DFT results

HSE06 on r²SCAN geometries run on underdense amorphous InGaZnO₄ of density 5.24 g/cm³, 96 O atoms, pristine, quenched model 5 (remark: such values missed their lab check; a learned potential made the glass) finished: mean size of the quadrupole coupling C_Q of ¹⁷O (over all) = 4.20 MHz, mean size of the quadrupole coupling C_Q of ¹⁷O (over the 62 bonded to 3 metals) = 4.99 MHz, mean size of the quadrupole coupling C_Q of ¹⁷O (over the 33 bonded to 4 metals) = 2.68 MHz